When the (110) facet of tetragonal Ti2MoAu (space group P4/mmm) (t_film = 9.1 Å) is calculated with PBEsol, the surface energy is 2.11 J/m^2.
When the (101) facet of tetragonal AuGaSe2 (space group I-42m) (t_film = 5.1 Å) is calculated with HSE06, the surface energy is 0.25 J/m^2.
We ran PBEsol on the (010) facet of monoclinic Zr2NiS4 (space group Cm) (t_film = 3.6 Å) and found that its surface energy is 0.81 J/m^2.
We ran r2SCAN+SOC on the (100) facet of tetragonal Ti2NbZn (space group I4/mmm) (t_film = 5.9 Å) and found that its surface energy is 2.01 J/m^2.
When the (11-20) facet of rhombohedral Ti2GeN (space group R-3m) (t_film = 4.5 Å) is calculated with PET-OMat-S (machine-learned potential), the surface energy is 1.72 J/m^2.
We ran PBEsol on the (100) facet of orthorhombic ZrTiAs2Te2 (space group Imm2) (t_film = 3.6 Å) and found that its surface energy is 0.86 J/m^2.
When the (110) surface of Rh2NiAl (space group Fm-3m) (10.4 Å film) is calculated with LDA (remark: doubtful: it includes the strain energy of another functional's geometry), the surface energy is 2.36 J/m^2.
We ran PET-MAD-S 1.6 (machine-learned potential) on the (110) facet of cubic TaPtCuZn (space group F-43m) (t_film = 4.3 Å) and found that its surface energy is 1.81 J/m^2.
We ran HSE06 on the (0001) facet of trigonal Ca2RuZn6 (space group P-3m1) (t_film = 11.6 Å) (remark: doubtful: it includes the strain energy of another functional's geometry) and found that its surface energy is 0.72 J/m^2.
We ran PBEsol on the (100) facet of monoclinic Ag2SbF8 (space group C2/m) (t_film = 10.0 Å) and found that its surface energy is 0.15 J/m^2.
We ran PBEsol on the (11-20) surface of SrCoNi2 (space group R-3m) (6.0 Å film) and found that its surface energy is 1.53 J/m^2.
When the (11-20) facet of rhombohedral In3GaN4 (space group R-3m) (t_film = 8.0 Å) is calculated with vdW-DF2 (remark: doubtful: it includes the strain energy of another functional's geometry), the surface energy is 0.93 J/m^2.
When the (001) surface of SiO2 (space group P21/c) (12.3 Å film) is calculated with optB86b-vdW (remark: doubtful: it includes the strain energy of another functional's geometry), the surface energy is 0.72 J/m^2. In experiments on SiO2 (amorphous), the mean surface energy is 0.27 J/m² (surface enthalpy).
When the (10-10) facet of hexagonal FrSnAs (space group P6_3mc) (t_film = 7.3 Å) is calculated with PBEsol, the surface energy is 0.42 J/m^2.
When the (100) surface of CaAg2GeS4 (space group I222) (13.5 Å film) is calculated with BEEF-vdW (remark: doubtful: it includes the strain energy of another functional's geometry), the surface energy is 0.14 J/m^2.
We ran CHGNet 0.3.0 (machine-learned potential) on the (001) surface of LuVO3 (space group Pnma) (10.3 Å film) and found that its surface energy is 1.02 J/m^2.
When the (11-20) facet of hexagonal Zr2AgZn6 (space group P6/mmm) (t_film = 7.6 Å) is calculated with SevenNet-0 (machine-learned potential), the surface energy is 1.17 J/m^2.
When the (10-10) surface of BaPd2Au (space group R-3m) (5.3 Å film) is calculated with HSE06 (remark: doubtful: it includes the strain energy of another functional's geometry), the surface energy is 0.88 J/m^2.
We ran EAM (force field) on the (11-20) facet of rhombohedral Co2Ag2Cu (space group R3m) (t_film = 8.0 Å) and found that its surface energy is 1.34 J/m^2.
We ran PET-OMat-S (machine-learned potential) on the (010) facet of monoclinic CoCrP2 (space group P2_1/m) (t_film = 6.1 Å) and found that its surface energy is 1.66 J/m^2.
When the (0001) facet of hexagonal Co (space group P6/mmm) (t_film = 4.0 Å) is calculated with MEAM (force field), the surface energy is 2.09 J/m^2. Experimentally, Co (phase not stated) has a mean surface energy of 1.95 J/m² (at melting point).
When the (010) facet of orthorhombic CaMg2S3 (space group Immm) (t_film = 8.1 Å) is calculated with LDA (remark: doubtful: it includes the strain energy of another functional's geometry), the surface energy is 0.55 J/m^2.
We ran PET-OMat-S (machine-learned potential) on the (100) facet of monoclinic NiAgZn4 (space group C2/m) (t_film = 12.9 Å) and found that its surface energy is 0.82 J/m^2.
We ran PET-OMat-S (machine-learned potential) on the (100) surface of Mg3Zn2 (space group Immm) (4.4 Å film) and found that its surface energy is 0.71 J/m^2.